Compound, Symmetry, System, Functional, Remark, Result
cubic diamond (carbon), -, "N(C)-Al(C) associate, minimum-energy configuration at every charge state", r2SCAN meta-GGA, -, acceptor ionization energy (0/−) 4.01 eV; pressure coefficient of the (0/-1) charge transition level with respect to the valence band edge 13 meV/GPa; pressure coefficient of the energy separation from the (0/-1) level up to the CBM -8 meV/GPa
an extra Ni atom in densified amorphous SiO2, -, mean over cells' lowest sites, r2SCAN+rVV10 on r2SCAN geometries, not checked against measurements; the glass is a bond-switching model; charge or spin leaves the guest in some cells; an electronic state is unsure; inside a band, (3+/2+) triple donor level above the valence band -1.17 eV
monoclinic hafnium(IV) oxide, No. 14, "Cu(i)-S(O) associate, minimum-energy configuration at every charge state", DD-r2SCAN, not checked against measurements, (+/−) transition level above the valence band 5.35 eV; pressure coefficient of the (+1/-1) charge transition level with respect to the valence band edge 53 meV/GPa; pressure coefficient of the energy separation from the (+1/-1) level up to the CBM -45 meV/GPa
ordered Mg0.75Cd0.25Te, No. 215, "Sn(Mg) defect, ordered alloy", DD-RSH-CAM, "spin-orbit coupling matters here, and is left out; a charge may not be stable", acceptor ionization energy (0/−) 3.26 eV; (0/−) acceptor level below the conduction band 0.10 eV; (−/2−) double acceptor level above the valence band 3.26 eV; (−/2−) double acceptor level below the conduction band 0.09 eV
B-ditantalum pentoxide, -, Be(Ta) defect, HSE06 hybrid DFT, a charge may not be stable; the host's gap is unsure, (+/0) donor level above the valence band 1.62 eV
diamond cubic Si, Fd-3m, "Pt on Si's site next to Te on Si's site, in its lowest form at each charge", DD-r2SCAN, -, (2+/+) double donor level above the valence band 0.24 eV; pressure coefficient of the (+2/+1) charge transition level with respect to the valence band edge 0 meV/GPa; pressure coefficient of the energy separation from the (+2/+1) level up to the CBM -17 meV/GPa
2H-aluminium nitride, -, "V(Al)-Si(Al) associate, spin-polarized, total moment 1 μB at charge state -1 and 0 μB at charge state -2, not the lowest-energy structure but a metastable one at charge state -1", HSE06 hybrid DFT, -, (−/2−) double acceptor level above the valence band 2.40 eV; (−/2−) double acceptor level below the conduction band 3.19 eV
wurtzite gallium mononitride, No. 186, "Mg(Ga)-Be(Ga) associate, total magnetic moment 0 μB for q = 0 and 1 μB for q = -1", r2SCAN meta-GGA, one charge is never the lowest (negative U); the spin is unsure; one charge would lose its carrier to a band; this method missed its lab check, acceptor ionization energy (0/−) -0.54 eV; (0/−) acceptor level below the conduction band 2.91 eV
β-trisilicon tetranitride, -, "H(i)-Ti(Si) associate, total magnetic moment 0 μB for q = -1 and 1 μB for q = -2", HSE06 hybrid DFT, -, (−/2−) double acceptor level above the valence band 4.56 eV; (−/2−) double acceptor level below the conduction band 1.21 eV
ordered inverse spinel dizinc stannate, No. 91, Ag(i) defect, r2SCAN with HSE06 band edges, a lower state may be missing; less sure for a partly filled d or f shell; an unsure finite-size correction; the host's gap may be too narrow; the guest may have taken a host atom's site, (3+/2+) triple donor level above the valence band 0.79 eV; (3+/2+) triple donor level below the conduction band 2.49 eV
disilicon dinitride oxide (Si2N2O), No. 36, "C(N) defect, total magnetic moment 1 μB for q = 0 and 0 μB for q = -1", r2SCAN meta-GGA, this method missed its lab check, acceptor ionization energy (0/−) 2.06 eV; (0/−) acceptor level below the conduction band 3.56 eV
YAl3N4, Cm, "Rh on Y's site, an ordered alloy", r2SCAN with HSE06 band edges, less sure for a partly filled d or f shell; a charge may not be stable; an unsure finite-size correction; the host's gap may be too narrow, (2−/3−) triple acceptor level above the valence band 3.71 eV; (2−/3−) triple acceptor level below the conduction band 0.00 eV
tritantalum pentanitride (Ta3N5), No. 63, "Ir(Ta) defect, Wyckoff position 8f, coordinated by 6 N at 2.09 Å on average", DD-RSH-CAM, "spin-orbit coupling matters here, and is left out; less sure for a partly filled d or f shell; a charge may not be stable", (5+/4+) transition level above the valence band 0.54 eV; (5+/4+) transition level below the conduction band 1.77 eV; (4+/3+) transition level above the valence band 0.72 eV; (4+/3+) transition level below the conduction band 1.59 eV; (3+/2+) triple donor level above the valence band 0.85 eV; (3+/2+) triple donor level below the conduction band 1.46 eV
S at the Se position paired with a vacancy of Se across the layer in a free-standing 2H-WSe2 monolayer, -, -, HSE06 hybrid DFT, such values missed their lab check, acceptor ionization energy (0/−) 1.71 eV; (0/−) acceptor level below the conduction band 0.36 eV; absolute (0/-1) transition level (vacuum level = 0) -3.76 eV
A-type lanthanum sesquioxide, -, "Co(La) defect, total magnetic moment 4 μB for q = 0 and 3 μB for q = -1", HISS, this method missed its lab check, acceptor ionization energy (0/−) 2.32 eV; (0/−) acceptor level below the conduction band 3.57 eV
sphalerite (zinc monosulfide), -, "Pb(Zn) defect, minimum-energy configuration at every charge state", r2SCAN meta-GGA, not checked against measurements, (+/0) donor level above the valence band 0.68 eV; pressure coefficient of the (+1/0) charge transition level with respect to the valence band edge 8 meV/GPa; pressure coefficient of the energy separation from the (+1/0) level up to the CBM 51 meV/GPa
ordered Ga0.75Al0.25P, No. 215, "H(P) defect, ordered alloy", r2SCAN with HSE06 band edges, -, (2+/0) transition level above the valence band 0.87 eV; (2+/0) transition level below the conduction band 1.41 eV
Y3Al5O12 garnet, -, Ce(Y) defect, r2SCAN with HSE06 band edges, less sure for a partly filled d or f shell; the carriers may be the host's own; a charge may not be stable; the host's gap may be too narrow; not checked against measurements, acceptor ionization energy (0/−) 6.08 eV; (0/−) acceptor level below the conduction band 0.17 eV
zinc blende gallium monoarsenide, No. 216, "Si(As)-Ga(As) associate, minimum-energy configuration at every charge state", HSE06 hybrid DFT, the spin is unsure, acceptor ionization energy (0/−) 0.34 eV; pressure coefficient of the (0/-1) charge transition level with respect to the valence band edge -5 meV/GPa; pressure coefficient of the energy separation from the (0/-1) level up to the CBM 122 meV/GPa
In on Si's site in free-standing monolayer WSi2N4, -, -, r2SCAN+rVV10, an unsure charge correction; such values missed their lab check, (−/2−) double acceptor level above the valence band 2.36 eV; (−/2−) double acceptor level below the conduction band -0.12 eV; absolute (-1/-2) transition level (vacuum level = 0) -2.86 eV
α-Al2O3, R-3c, "N on O's site, net spin 0 μB at charge +1 and 1 μB at charge 0", HISS, the spin is unsure; this method missed its lab check, (+/0) donor level above the valence band 1.73 eV; donor ionization energy (+/0) 7.71 eV
magnesium monoxide (MgO), No. 225, "O(i) defect, total magnetic moment 1 μB for q = -1 and 0 μB for q = -2", HSE06 hybrid DFT, one charge is never the lowest (negative U), (−/2−) double acceptor level above the valence band 4.75 eV; (−/2−) double acceptor level below the conduction band 1.79 eV
single-atom Cl adsorbate on free-standing puckered GeSe monolayer, -, -, HSE06 hybrid DFT, such values missed their lab check, (+/−) transition level above the valence band 0.64 eV; (+/−) transition level below the conduction band 1.27 eV; absolute (+1/-1) transition level (vacuum level = 0) -4.48 eV
substitutional Ta on the S site in freestanding 2H-WS2 monolayer, -, -, dielectric-dependent range-separated hybrid r2SCAN, such values missed their lab check, (+/0) donor level above the valence band 1.42 eV; donor ionization energy (+/0) 1.50 eV; absolute (+1/0) transition level (vacuum level = 0) -5.01 eV
Si on S's site in free-standing monolayer 1T-ZrS2, -, -, r2SCAN+rVV10, a carrier spreads over the cell; such values missed their lab check, (0/2−) transition level above the valence band 1.60 eV; (0/2−) transition level below the conduction band -0.07 eV; absolute (0/-2) transition level (vacuum level = 0) -5.20 eV
zircon (ZrSiO4), -, Re(Zr) defect, DD-RSH-CAM, "spin-orbit coupling matters here, and is left out; less sure for a partly filled d or f shell", (3+/2+) triple donor level above the valence band 1.41 eV; (3+/2+) triple donor level below the conduction band 6.59 eV; (2+/+) double donor level above the valence band 2.56 eV; (2+/+) double donor level below the conduction band 5.44 eV; (+/0) donor level above the valence band 3.62 eV; donor ionization energy (+/0) 4.38 eV
rhombohedral dibismuth triselenide, No. 166, Si(i) defect, DD-RSH-CAM, "a lower state may be missing; spin-orbit coupling matters here, and is left out; this method missed its lab check", (4+/2+) transition level above the valence band 0.57 eV; (4+/2+) transition level below the conduction band 0.18 eV
rhombohedral barium metatitanate, -, Mg(Ti) defect, DD-RSH-CAM, -, (0/2−) transition level above the valence band 1.52 eV; (0/2−) transition level below the conduction band 3.67 eV
Si2CN4, Aea2, Re on C's site, HSE06 hybrid DFT, "spin-orbit coupling matters here, and is left out; less sure for a partly filled d or f shell; the host's gap may be too narrow", (2+/+) double donor level above the valence band 0.83 eV; (2+/+) double donor level below the conduction band 4.95 eV
MgAl2O4 spinel, Fd-3m, Mn on Mg's site, r2SCAN with HSE06 band edges, less sure for a partly filled d or f shell; an unsure finite-size correction; the host's gap may be too narrow; this method missed its lab check, (3+/2+) triple donor level above the valence band 0.90 eV; (3+/2+) triple donor level below the conduction band 6.28 eV
one excess Ag atom in methyl-terminated silicate glass (SiCOH) having 2 methyl groups per 3 Si atoms, -, averaged over cells with only the lowest-energy site of each counted, PBEsol on r2SCAN geometries, not checked against measurements; the glass is a bond-switching model; inside a band, (2+/+) double donor level above the valence band -1.08 eV
indium gallium zinc oxide (InGaZnO4), No. 10, "Li(Zn)-F(O) associate, ordered cation arrangement, O site bonded to 3 In and 1 Zn at 2.12 Å on average, net magnetization 2 μB (q = +2), 1 μB (q = +1)", HSE06 hybrid DFT, one charge would lose its carrier to a band, (2+/+) double donor level above the valence band -0.08 eV; (2+/+) double donor level below the conduction band 3.10 eV